Computed values

1. CH3CH(CH3)OH(ads) → CH3CH(CH2)OH(ads) + H(ads) on Mo(110) at a CO precoverage of 10.7 nm⁻², in-plane cell area 1.12 nm²: optB88-vdW//rev-vdW-DF2 (remark: the same calculation in rev-vdW-DF2 missed its lab check on clean surfaces' barriers; it binds differently on the clean surface) TS energy shift, covered minus clean surface, gas-referenced 1.16 eV
2. pristine (110) face of RuAl, ordered monolayer of the thiol C11H24OS (R-SH → RS* + ½ H2, R = 11-hydroxyundecyl), molecular coverage 3.99 nm⁻², 1 per periodic cell: r2SCAN+rVV10 on rev-vdW-DF2 geometries (remark: this kind of calculation missed its lab check; r2SCAN+rVV10's magnetism here may be an artefact; such changes were mostly too negative) coating-induced work function change -1.20 eV
3. reaction in water in which H2O2 oxidizes the Si–H bond of Si(SiH3)3–H (a molecular model of silicon), one-step oxidation pathway at c_etchant = 1 M, model with 3 additional explicit H₂O: PBE0-D3(BJ)/SMD//B3LYP-D4 (remark: this method missed its lab check) maximum Gibbs energy rise from the reactants or any minimum to a later transition state at 25 °C 134.0 kJ/mol, log10(k_Eyring/s⁻¹) per bond at 25 °C with 1 mol/L etchant -10.7
4. non-crystalline GeO2, reaction Ge-O + CH3OH → Ge-OCH3 + H-O of one molecule with one Ge-O bond, at a single typical bond 1.74 Å long, where the attacked germanium has 4 Ge–O bonds and the leaving oxygen has 2 O–Ge bonds 126° apart, ahead of the molecule's arrival: r2SCAN+rVV10 (remark: a learned potential made the glass) net atomic charge on the attacked Ge (Bader) 2.50 e, Bader charge of the leaving oxygen -1.25 e
5. C dangling bond (backed by three Si, a C adatom over a second-layer C) with P in place of the C near the interface of SiO2 on the polar faces of 4H-SiC, d = 0.4 Å into a-SiO2 from interface 1, 4H-SiC(0001) Si face / a-SiO2: r2SCAN meta-GGA (remark: one site in one model; not checked against measurements) passivation reaction energy (negative if exothermic) exchanging atoms with black P and graphite (Fermi level at mid-gap of 4H-SiC) -2.48 eV
6. beta-Ga2O3 [C2/m], Ca on Ga's site next to Cl on O's site, charge +1, spin 1/2, on the O site with 3 Ga at a mean 1.91 Å and the Ga site with 6 O at a mean 2.00 Å, about C1 symmetry, nucleus: Cl with 2 Ga at 2.24 to 2.41 Å and 1 Ca at 2.55 Å, part of the defect, 3.39 Å from the atom with the most spin: r2SCAN on HSE06 geometries (remark: the isotropic part lacks core polarization; in a test radical the isotropic part was over 25% off the all-electron value) a_iso(³⁵Cl) -0.44 MHz, ³⁵Cl dipolar hyperfine constant T (A∥ = a_iso + 2T) 0.26 MHz
7. ferroelectric orthorhombic hafnium(IV) oxide, scandium on the hafnium site (Sc_Hf), charge +1, spin 1, about C1 symmetry, nucleus: Sc with 7 O at 2.08 to 2.28 Å, part of the defect, 2.15 Å from the atom with the most spin: HSE06 hybrid DFT (remark: transition-metal guests' couplings missed their lab check; a lower, rearranged state exists; the electron may be partly the host's own) Fermi contact hyperfine coupling of ⁴⁵Sc -11.8 MHz, ⁴⁵Sc dipolar hyperfine coupling constant T (A∥ = a_iso + 2T) 0.38 MHz
8. hydrogen-passivated germanium (110) surface, reaction H* + H* → H2(g) (recombinative desorption) at two top atoms that face each other across a trough (Ge-H and Ge-H), A = 1.36 nm² per surface cell: r2SCAN+rVV10 (remark: this method missed its lab check on barriers) activation energy barrier (Ea) 1.73 eV, energy barrier of the reverse surface reaction, from adsorbed products 0.10 eV